Computed values

[r2SCAN+rVV10] HF adsorbed on GaN(0001), with H on three in four of the top Ga atoms, associative (non-dissociative) adsorption at 0.95 nm⁻² (remark: the slab has an unscreened polarization field): d_min(F_ads-Ga_surf) = 2.09 Å, largest change in d(F–H) from the free to the adsorbed molecule = 0.070 Å
[r2SCAN+rVV10] WF₆ on fluorinated β-Ga₂O₃(010) (2.9 terminal F and 8.7 bridging F per nm²), associative (non-dissociative) adsorption at 0.73 nm⁻² (remark: the surface is metastable, as it has a lower form): d_min(F_ads-Ga_surf) = 2.00 Å, d_min(W_ads-F_surf) = 2.02 Å, largest change in d(W–F) from the free to the adsorbed molecule = 0.185 Å